Calculated properties

crystal, symmetry, case, method, remark, result
(100)-oriented tetragonal GePdPt surface, #119, slab thickness = 7.9 Å, GGA-PBEsol, -, calculated band gap 0.00 eV
hexagonal BiBrSe, #186, "two-dimensional crystal, 3-layer", PBEsol+D3(BJ), doubtful, ionization energy 6.28 eV